At the PET-MAD-S 1.6 (machine-learned potential) level, a (110)-oriented surface of Hf<sub>2</sub>TaAu intermetallic in P4/mmm (film thickness 4.7 Å) shows a surface energy of 1.9 J/m2.
At the sX-LDA level, a (100)-oriented surface of Mg<sub>6</sub>RhAg intermetallic in I4/mmm (film thickness 6.8 Å) shows a work function of 3.9 eV.
At the PET-OMat-S (machine-learned potential) level, CuAgP<sub>2</sub>Se<sub>2</sub> in Pmc2<sub>1</sub> shows a shear modulus (Hill average) of 18.90 GPa, a Young's modulus (Hill average) of 51.08 GPa, a highest zone-centre vibration of the computed cell of 390.0 cm⁻¹, an energy of mixing from CuPSe and AgPSe in the Pnma structure of 15.51 meV/atom, a Poisson's ratio (Hill average) of 0.351 and a longitudinal speed of sound in a polycrystal of 4.056 km/s.
At the AM05 level, Ta<sub>6</sub>FeGa<sub>2</sub> intermetallic in P-62m (remark: doubtful: it includes the strain energy of another functional's geometry) shows a formation energy of -0.2 eV/atom.
According to PBEsol, AgAlSiTeSe3 in P1 (remark: doubtful) has an electron effective mass of 0.20 m_e.
At the PBEsol level, V<sub>C</sub><sup>×</sup> in a sheet of NiCuC<sub>4</sub>N<sub>4</sub> (20-atom supercell) shows an ionization potential of 6.4 eV.
According to PET-OMAD-S (machine-learned potential), a (100)-oriented surface of lead tin oxide PbSnO<sub>3</sub> in C2/m (film thickness 6.3 Å) has a surface energy of 0.3 J/m2.
At the PET-OMat-S (machine-learned potential) level, a (110)-oriented surface of LaY<sub>5</sub>Al<sub>4</sub> intermetallic in P4/mmm (film thickness 7.5 Å) (remark: doubtful: the cell's symmetry or starting geometry may have kept it from a lower structure) shows a surface energy of 1.0 J/m2.
According to r²SCAN-L, Hf<sub>Ti</sub> (site 3 of 3) in Ti<sub>5</sub>RhPd<sub>4</sub> intermetallic in P4/mmm (1 in every 20 substituted) (remark: doubtful: it includes the strain energy of another functional's geometry) has a substitution energy of 0.0 eV.
According to rVV10, the hafnium zirconium tin selenide Hf<sub>2</sub>ZrSnSe<sub>8</sub> in P2/m has a density of states within about 0.4 eV of the Fermi level of 0.227 states/eV per atom.
According to PBEsol, CuZrF6 in C2/m has a largest spin moment on one atom of 0.772 μB.
At the MACE-MPA-0 (machine-learned potential) level, Pd substituting for Co in CoPt6In in Pmmm (1 in 4) shows a substitution energy of 0.1 eV.
At the HSE06 level, a (11-20)-oriented surface of Ba<sub>2</sub>Pt<sub>2</sub>Al intermetallic in R-3m (film thickness 8.7 Å) shows a calculated band gap of 0.0 eV.
At the optPBE-vdW level, a (110)-oriented surface of zirconium tungsten molybdenum nitride ZrW<sub>2</sub>MoN<sub>2</sub> in P4mm (film thickness 4.3 Å) (remark: doubtful) shows a density of states within about 0.2 eV of the Fermi level of 0.920 states/eV per atom.
At the PBEsol level, V<sub>Co</sub><sup>×</sup> in Hf<sub>2</sub>MnCo<sub>3</sub> intermetallic in R-3m (24-atom supercell) shows a mean outward shift of the defect site's first shell of neighbours of -0.014 Å and a largest shift of a host atom of 0.064 Å.
According to r2SCAN, Hg<sub>Ga</sub> (site 1 of 3) in Y<sub>2</sub>RhNi<sub>3</sub>Ga<sub>4</sub> intermetallic in C222 (1 in every 12 substituted) has a substitution energy of 1.2 eV.